First-principles data

r²SCAN predicts that N on O's site next to W on In's site in InGaZnO4 (space group P2/m) (Ga and Zn ordered in rows, charge +2, Cs symmetry) has a N–W bond length at the defect of 1.801 angstrom and a total spin moment m_spin of 0 μB.